## aqueous conversion of [In(NH3)3(OH)(H2O)2]²⁺ (octahedral, singlet) to [In(NH3)3(OH)(H2O)]²⁺ (trigonal bipyramidal, singlet), balanced by liquid water
ωB97M-V/SMD//B3LYP-D4 with no outer waters results
remark: not checked against measurements
ΔG° at 25 °C: 12.3 kJ mol⁻¹

## aqueous conversion of [MoO2(C2H3O2)(OH)(H2O)2] (distorted octahedral, singlet, ligand bound by 1 carboxyl O) to [MoO2(C2H3O2)(OH)] (trigonal bipyramidal, singlet, ligand bound by 2 carboxyl O), balanced by liquid water; ligand, in any protonation state: acetate
r2SCAN-D4/SMD//B3LYP-D4 with no outer waters results
remark: not checked against measurements
ΔG° at 25 °C: 1.5 kJ mol⁻¹

## aqueous conversion of [Au(C2H5NO2)(OH)(H2O)2]²⁺ (square planar, singlet, ligand bound by 1 amine N, protonated at carboxyl O) to [Au(C2H5NO2)(OH)(H2O)]²⁺ (square planar, singlet, ligand bound by 1 amine N and 1 carboxyl O, protonated at carboxyl O), balanced by liquid water; ligand, in any protonation state: glycinate
ωB97M-V/SMD//B3LYP-D4 with no outer waters results
remark: not checked against measurements
ΔG° at 25 °C: -0.7 kJ mol⁻¹

## aqueous conversion of [Bi(C3H4N2)(H2O)7]³⁺ (dodecahedral, singlet, ligand bound by 1 ring N, protonated at ring N) to [Bi(C3H4N2)(H2O)5]³⁺ (pentagonal pyramidal, singlet, ligand bound by 1 ring N, protonated at ring N), balanced by liquid water; ligand, in any protonation state: imidazole
ωB97M-V/SMD//B3LYP-D4 with no outer waters results
remark: not checked against measurements
ΔG° at 25 °C: 3.8 kJ mol⁻¹

## aqueous conversion of [Mn(C5H7O2)(H2O)4]⁺ (octahedral, sextet, ligand bound by 2 carbonyl O) to [Mn(C5H7O2)(H2O)3]⁺ (trigonal bipyramidal, sextet, ligand bound by 2 carbonyl O), balanced by liquid water; ligand, in any protonation state: acetylacetonate
LC-ωPBE-D3(BJ)/SMD//B3LYP-D4 with no outer waters results
remark: not checked against measurements
ΔG° at 25 °C: 6.5 kJ mol⁻¹

## aqueous conversion of [Cu(C3H4N2)(H2O)3]⁺ (roughly seesaw, singlet, ligand bound by 1 ring N, protonated at ring N) to [Cu(C3H4N2)(H2O)]⁺ (linear, singlet, ligand bound by 1 ring N, protonated at ring N), balanced by liquid water; ligand, in any protonation state: pyrazole
LC-ωPBE-D3(BJ)/SMD//B3LYP-D4 with no outer waters results
remark: not checked against measurements
ΔG° at 25 °C: -14.8 kJ mol⁻¹

## aqueous conversion of [Fe(CN)2(H2O)4] (octahedral, quintet, ligand bound by 2 C) to [Fe(CN)2(H2O)3] (trigonal bipyramidal, quintet, ligand bound by 2 C), balanced by liquid water; ligand, in any protonation state: cyanide
PBE0-D3(BJ)/SMD//B3LYP-D4 with no outer waters results
remark: not checked against measurements
ΔG° at 25 °C: -8.5 kJ mol⁻¹

## aqueous conversion of [Co(NO3)2(H2O)3] (distorted pentagonal bipyramidal, quartet, ligand bound by 4 O) to [Co(NO3)2(H2O)4] (octahedral, quartet, ligand bound by 2 O), balanced by liquid water; ligand, in any protonation state: nitrate
r2SCAN-D4/SMD//B3LYP-D4 with no outer waters results
remark: not checked against measurements
ΔG° at 25 °C: 6.9 kJ mol⁻¹

## aqueous conversion of [Ta(C5H7O2)(OH)4] (octahedral, singlet, ligand bound by 2 carbonyl O) to [TaO(C5H7O2)(OH)2] (square pyramidal, singlet, ligand bound by 2 carbonyl O), balanced by liquid water; ligand, in any protonation state: acetylacetonate
PBE0-D3(BJ)/SMD//B3LYP-D4 with no outer waters results
remark: not checked against measurements
ΔG° at 25 °C: 17.5 kJ mol⁻¹

## aqueous conversion of [Zn(HO2)(H2O)5]⁺ (octahedral, singlet, ligand bound by 1 O, protonated at O) to [Zn(HO2)(H2O)4]⁺ (trigonal bipyramidal, singlet, ligand bound by 1 O, protonated at O), balanced by liquid water; ligand, in any protonation state: peroxide
ωB97M-V/SMD//B3LYP-D4 with no outer waters results
remark: not checked against measurements
ΔG° at 25 °C: 0.5 kJ mol⁻¹

## aqueous conversion of [Mn(HPO4)(H2O)5] (octahedral, sextet, ligand bound by 1 phosphoryl O, protonated at phosphoryl O) to [Mn(HPO4)(H2O)4] (octahedral, sextet, ligand bound by 2 phosphoryl O, protonated at phosphoryl O), balanced by liquid water; ligand, in any protonation state: phosphate
ωB97M-V/SMD//B3LYP-D4 with no outer waters results
remark: not checked against measurements
ΔG° at 25 °C: 5.8 kJ mol⁻¹

## aqueous conversion of C10H16N2O8 (singlet, protonated at amine N ×2 and carboxyl O ×2) to C10H16N2O8 (singlet, closed by a hydrogen bond from an acidic OH to another of its oxygens, protonated at amine N ×2 and carboxyl O ×2), ligand, in any protonation state: ethylenediaminetetraacetate
r2SCAN-D4/SMD//B3LYP-D4 with no outer waters results
remark: not checked against measurements
ΔG° at 25 °C: -4.8 kJ mol⁻¹

## aqueous conversion of [Cu(NO2)(H2O)3] (roughly tetrahedral, singlet, ligand bound by 1 N) to [Cu(NO2)(H2O)2] (T-shaped, singlet, ligand bound by 1 N), balanced by liquid water; ligand, in any protonation state: nitrite
LC-ωPBE-D3(BJ)/SMD//B3LYP-D4 with no outer waters results
remark: not checked against measurements
ΔG° at 25 °C: -4.3 kJ mol⁻¹

## aqueous conversion of [Ni(H2NSO3)(H2O)5]⁺ (octahedral, triplet, ligand bound by 1 amide N) to [Ni(H2NSO3)(H2O)4]⁺ (octahedral, triplet, ligand bound by 1 amide N and 1 sulfuryl O), balanced by liquid water; ligand, in any protonation state: sulfamate
LC-ωPBE-D3(BJ)/SMD//B3LYP-D4 with no outer waters results
remark: not checked against measurements; a structure keeps a stray imaginary mode
ΔG° at 25 °C: 15.6 kJ mol⁻¹

## aqueous conversion of [NbO(OH)2(H2O)3]⁺ (distorted octahedral, singlet) to [NbO(OH)2(H2O)2]⁺ (trigonal bipyramidal, singlet), balanced by liquid water
ωB97M-V/SMD//B3LYP-D4 with no outer waters results
remark: not checked against measurements
ΔG° at 25 °C: 20.6 kJ mol⁻¹

## aqueous conversion of [Ru(C2H5O7P2)(OH)(H2O)3]⁻ (octahedral, doublet, ligand bound by 2 phosphoryl O, protonated at alcohol O and phosphoryl O) to [Ru(C2H4O7P2)(H2O)4]⁻ (octahedral, doublet, ligand bound by 2 phosphoryl O, protonated at alcohol O), balanced by liquid water; ligand, in any protonation state: 1-hydroxyethane-1,1-diphosphonate
PBE0-D3(BJ)/SMD//B3LYP-D4 with no outer waters results
remark: not checked against measurements
ΔG° at 25 °C: 10.5 kJ mol⁻¹

## aqueous conversion of [GaF3(OH)(H2O)2]⁻ (octahedral, singlet) to [GaF3(OH)]⁻ (tetrahedral, singlet), balanced by liquid water
PBE0-D3(BJ)/SMD//B3LYP-D4 with no outer waters results
remark: not checked against measurements
ΔG° at 25 °C: -46.4 kJ mol⁻¹

## the aqueous conversion of [Co(H2O2)(O2)(H2O)4]⁺ (octahedral, quintet, ligand bound by 1 O and 1 OH, protonated at O and coordinated O) to [Co(HO2)2(H2O)4]⁺ (octahedral, singlet, ligand bound by 2 O, protonated at O ×2), balanced by liquid water; ligand, in any protonation state: peroxide
r2SCAN-D4/SMD//B3LYP-D4 with no outer waters results
remark: not checked against measurements; a ligand is largely a radical, so the oxidation state is only formal
ΔG° at 25 °C: -6.2 kJ mol⁻¹

## the aqueous conversion of [Cu(C3H5NO2S)(H2O)3] (square pyramidal, doublet, ligand bound by 1 amine N and 1 thiol S) to [Cu(C3H5NO2S)(H2O)2] (square planar, doublet, ligand bound by 1 amine N and 1 thiol S), balanced by liquid water; ligand, in any protonation state: L-cysteinate
PBE0-D3(BJ)/SMD//B3LYP-D4 with no outer waters results
remark: not checked against measurements
ΔG° at 25 °C: 6.2 kJ mol⁻¹

## aqueous conversion of [Ce(SO4)2(H2O)6]⁻ (tricapped trigonal prismatic, doublet, ligand bound by 3 sulfuryl O) to [Ce(SO4)2(H2O)7]⁻ (capped square antiprismatic, doublet, ligand bound by 2 sulfuryl O), balanced by liquid water; ligand, in any protonation state: sulfate
ωB97M-V/SMD//B3LYP-D4 with no outer waters results
remark: not checked against measurements
ΔG° at 25 °C: 17.0 kJ mol⁻¹

## the aqueous conversion of [InF3(OH)(H2O)2]⁻ (octahedral, singlet) to [InF3(OH)]⁻ (tetrahedral, singlet), balanced by liquid water
r2SCAN-D4/SMD//B3LYP-D4 with no outer waters results
remark: not checked against measurements
ΔG° at 25 °C: 14.8 kJ mol⁻¹

## the aqueous conversion of [TiO(C2H6O7P2)(H2O)3] (distorted octahedral, singlet, ligand bound by 2 phosphoryl O, protonated at alcohol O and phosphoryl O ×2) to [Ti(C2H6O7P2)(OH)2(H2O)] (octahedral, singlet, ligand bound by 1 alcohol OH and 2 phosphoryl O, protonated at coordinated alcohol O and phosphoryl O ×2), balanced by liquid water; ligand, in any protonation state: 1-hydroxyethane-1,1-diphosphonate
LC-ωPBE-D3(BJ)/SMD//B3LYP-D4 with no outer waters results
remark: not checked against measurements
ΔG° at 25 °C: 11.1 kJ mol⁻¹

## aqueous conversion of [Sn(H2PO4)(H2O)4]⁺ (roughly square pyramidal, singlet, ligand bound by 1 phosphoryl O, protonated at phosphoryl O ×2) to [Sn(H2PO4)(H2O)3]⁺ (seesaw, singlet, ligand bound by 1 phosphoryl O, protonated at phosphoryl O ×2), balanced by liquid water; ligand, in any protonation state: phosphate
r2SCAN-D4/SMD//B3LYP-D4 with no outer waters results
remark: not checked against measurements
ΔG° at 25 °C: -5.4 kJ mol⁻¹

## aqueous conversion of [Bi(H2O2)(OH)(H2O)4]²⁺ (distorted pentagonal pyramidal, singlet, ligand bound by 1 OH, protonated at O and coordinated O) to [Bi(HO2)(H2O)5]²⁺ (pentagonal pyramidal, singlet, ligand bound by 1 O, protonated at O), balanced by liquid water; ligand, in any protonation state: peroxide
PBE0-D3(BJ)/SMD//B3LYP-D4 with no outer waters results
remark: not checked against measurements
ΔG° at 25 °C: 0.5 kJ mol⁻¹